Sc6Bi2As (P-62m)
functional: r2SCAN meta-GGA
Weiss temperature: -92 K

inverse spinel nickel manganite (Imma)
functional: r2SCAN meta-GGA
Weiss temperature: -248 K
measured: NiMn2O4 (Fd-3m): Curie-Weiss temperature -392 K

Ca2Ru2O7 (Fd-3m)
functional: r2SCAN meta-GGA
Weiss temperature: -559 K

CaFeO3 (calcium ferrate(IV)) (R-3c)
functional: r2SCAN meta-GGA
Weiss temperature: 643 K

La2CoZnC (P4/mmm)
functional: r2SCAN meta-GGA
Weiss temperature: -299 K

BiPd2F8 (C2/m)
functional: r2SCAN meta-GGA
Weiss temperature: 94 K
spin-wave bandwidth: 379 meV

Y5Tc2O12 (C2/m)
functional: r2SCAN meta-GGA
Weiss temperature: -139 K

TaMn4Ru (F-43m)
functional: r2SCAN meta-GGA
Weiss temperature: -1640 K